Computed values

We ran r2SCAN ΔSCF on r2SCAN+rVV10 geometries on a Cl atom (bonded to Hf of the surface) of reacted HCl (split into Cl (on Hf) and H (on O)) on fluorinated m-HfO2(001) with 7.6 bridging F/nm² (surface concentration Γ = 0.95 nm⁻²) (remark: not checked against measurements; one of several forms of this termination; the surface is metastable, as it has a lower form; other products may be lower) and found that its Cl 2p3/2 core-electron binding energy shift (ΔCEBE) relative to Cl bound to H in an isolated HCl molecule is -3.72 eV, its initial-state component of the Cl 2p3/2 binding energy shift with respect to Cl bound to H in gaseous HCl is -1.24 eV and its electronic relaxation part of the chlorine 2p3/2 XPS shift, referenced to Cl attached to H in HCl vapour is -2.48 eV.